Simulation summary

amorphous SiO2 with 4.1 OH per 100 Å² of surface, reaction [C2H3O2]* + Ru(chd)(CO)3 → [C2H3O2]Ru(chd)(CO)2* + CO (Ru(chd)(CO)3 = tricarbonyl(1,3-cyclohexadiene)ruthenium) at a full inhibitor layer of acetic acid (bound by AcOH + OH* → C2H3O2* + H2O; 3.4 per nm²), 1.45 nm² supercell; ωB97M-V//r2SCAN+rVV10 (remark: not checked against measurements; from a constrained structure, not a true saddle; one patch of a glass that a learned potential made; the slab has a lower form); transition-state level, with the zero of energy at the separated reactants: 0.91 eV; activation energy from the adsorbed state: 1.71 eV
clean (110) facet of W, reaction [C4H3N]H* + Hf(NMe2)4 → [C4H3N]Hf(NMe2)3* + HNMe2 (Hf(NMe2)4 = tetrakis(dimethylamido)hafnium) at a full inhibitor layer of pyrrole (bound by pyrrole → C4H4N* + ½ H2; 4.7 per nm²), less one molecule per cell,, 1.48 nm² supercell; optB88-vdW//r2SCAN+rVV10 (remark: not checked against measurements); transition-state level, with the zero of energy at the separated reactants: -0.82 eV; activation energy from the adsorbed state: 0.50 eV; energy of the adsorbed products relative to the separated reactants: -1.17 eV; ΔE, separated reactants → separated products: -0.93 eV
amorphous Si3N4 with 4.3 NH2 and 4.3 NH per nm², reaction RuO4 → RuO4* (in which the surface's Si-N bond parts) at a full inhibitor layer of butanoic acid (bound by nPrCOOH + NH2* → C4H7O2* + NH3; 4.3 per nm²), 1.16 nm² cell; HSE06-D3(BJ)//r2SCAN+rVV10 (remark: not checked against measurements; from a constrained structure, not a true saddle; its edge-sharing tetrahedra may be unusually reactive; its electronic state is in doubt; one patch of a glass that a learned potential made; the slab has a lower form); transition-state level, with the zero of energy at the separated reactants: 4.34 eV; activation energy from the adsorbed state: 4.88 eV; ΔE‡ shift of the TS level by the inhibitor (inhibited − uninhibited, best site on each): 3.78 eV
clean (110) facet of Mo, reaction [C3H5O]* + MoCl5 → Cl* + [C3H5O]MoCl4* at a full inhibitor layer of acetone (bound by acetone → C3H5O* + ½ H2; 4.6 per nm²), 1.54 nm² supercell; optB88-vdW//r2SCAN+rVV10 (remark: not checked against measurements; the top may be a constrained point on the way into the layer); transition-state level, with the zero of energy at the separated reactants: -1.37 eV